Calculated properties

When Hg4Zn3Te7 (R3m) (R3m order with 43% unlike pairs) is calculated with PET-OMAD-S (machine-learned potential), the energy relative to the R3m ordering with 29% unlike pairs is -0.046 meV/atom.
We ran r2SCAN meta-GGA on TaOBr$_{3}$ (No. 39) (remark: doubtful) and found that its directional harmonic mean hole mass ⟨1/m$_{h}$*⟩⁻¹ is 2.052 m0.